Simulation summary

crystal & case & method & remark & log10 of the net rate per site in s⁻¹ at 150 °C, for this reaction in the absence of competing ones & log10 of the net rate per site in s⁻¹ at 250 °C, for this reaction in the absence of competing ones & log10 of the net rate per site in s⁻¹ at 350 °C, for this reaction in the absence of competing ones \\
\hline
clean (100) surface of TiN & reaction Ru(tmm)(CO)3 → Ru(tmm)(CO)2* + CO* (Ru(tmm)(CO)3 = tricarbonyl(trimethylenemethane)ruthenium) at a full inhibitor layer of imidazole (bound by imidazole → C3H3N2* + ½ H2; 3.9 per nm²), less one molecule per cell,, 1.78 nm² cell, gas at 10 Pa & transition-state theory on optB88-vdW//r2SCAN+rVV10 & not checked against measurements; from a constrained structure, not a true saddle; the inhibitors move aside, over an unknown barrier; the product can fall back, so it assumes a further step that takes 1 s; the top may be a constrained point on the way into the layer; with estimated vibrations & -2.6 & -3.3 & -4.9 \\
aminated monoclinic HfO2(001), with 3.8 bridging NH2 and 3.8 bridging OH per nm² & reaction O-H* + HfCl4 → O-HfCl3* + HCl at a full inhibitor layer of aniline (bound by aniline + NH2* → C6H6N* + NH3; 3.8 per nm²), less one molecule per cell,, 1.06 nm² cell, gas at 10 Pa & transition-state theory on rev-vdW-DF2//r2SCAN+rVV10 & not checked against measurements; from a constrained structure, not a true saddle; the products lie above the transition state; the slab has a lower form; with estimated vibrations & 2.4 & 3.9 & 3.7 \\